Computed values

formula; case; method; remark; isotropic ⁶⁹Ga hyperfine coupling a [MHz]; axial ⁶⁹Ga hyperfine coupling b (A∥ = a + 2b) [MHz]
hexagonal gallium nitride; vacancy–zinc complex (V_{N}–Zn_{Ga}), charge +1, spin 1/2, about Cs symmetry, nucleus: Ga with 4 N at 1.93 to 2.00 Å, 5.28 Å from the atom with the most spin, mean of 2 alike; r2SCAN on HSE06 geometries; "this charge is never the stable one; rough, as it's sensitive to the k-mesh; the isotropic part lacks core polarization; in a test radical the isotropic part was over 25% off the all-electron value"; 22.2; 1.82